Calculated properties

With r2SCAN, we obtain for HfZnSi(001) (space group Pnma) a work function of 4.37 eV.

Calculations on HfZr2Ge3Sb2Te (space group P4/nmm) with r2SCAN+rVV10 yield an energy of formation of -0.71 eV per atom.